Crystal, Symmetry, Theory, Tuned SR EXX fraction [%], Spatial spread of the Wannier orbital on which the hybrid functional is tuned [Å²]
CsCuWTe4, I-4, an optimally tuned hybrid (PBE-based), 18.9, 4.19